Calculated properties

Ag₂₅Bi₃O₁₈ (space group P-3, trigonal) by HSE06 => theoretical E_g^dir 1.15 eV
Hf₃Al₃N(311) slab (space group Fd-3m, cubic) by r2SCAN => γ_surf 1.96 J/m2
orthorhombic beryllium silicon nitride, temperature: 300 by r2SCAN => lattice thermal conductivity along the most conductive direction at 300 K (BTE, r2SCAN) 147.95 W/m·K, mean κ_lat at 300 K with no phonon–isotope scattering (r2SCAN phonon BTE) 149.80 W/m·K, four-phonon contribution to the total scattering rate of heat-carrying phonons at 300 K (BTE, r2SCAN) 1.8 %, cutoff MFP giving half of the total lattice thermal conductivity at 300 K by the BTE with the r2SCAN meta-GGA 198.4 nm, lattice thermal conductivity along the a axis at 300 K from the Boltzmann transport equation with r2SCAN 145.16 W/m·K, κ_L along b at 300 K (r2SCAN, phonon BTE) 140.23 W/m·K
Ba3Zn2Sb4 (space group C2/m) by r2SCAN => theoretical bandgap energy 0.00 eV
Zn₄TeSe₂S (space group I-42m, tetragonal) by r2SCAN+rVV10 => calculated density 5.25 g/cm3, energy above the convex hull of competing phases 20 meV per atom, cohesive energy E_c 2.99 eV atom⁻¹
Sc₃SbTe₃ (space group Pm-3m, cubic), temperature: 300 by r2SCAN+rVV10 => four-phonon contribution to the total scattering rate of heat-carrying phonons at 300 K (BTE, r2SCAN) 11.4 %, cutoff MFP giving half of the total lattice thermal conductivity at 300 K by the BTE with the r2SCAN meta-GGA 20.0 nm
Co2Ni4Cu (space group I4/mmm) by r2SCAN => bulk modulus 213 GPa
LuCuS₂ (space group P3m1, trigonal) by BSE on r2SCAN => S K-edge XLD 0.04 Mb, Bethe-Salpeter exciton binding energy E_b of the first S 1s absorption peak -2.5 eV